Simulation summary

| crystal | symmetry | functional | calculated energy gap [eV] |
|---|---|---|---|
| MgGa2SnN4 | Pmm2 | HISS | 2.64 |